First-principles data

a-InGaZnO4:F_i (charge -1, as a fluoride ion, with F bonded to In at 2.10 Å, Zn at 2.24 Å, In at 2.32 Å) was studied in r2SCAN (remark: a learned potential made the glass), where its highest defect-mode frequency in the harmonic, fixed-host approximation equals 423 cm-1 and its AIM charge q(F) of that atom equals -0.80 e.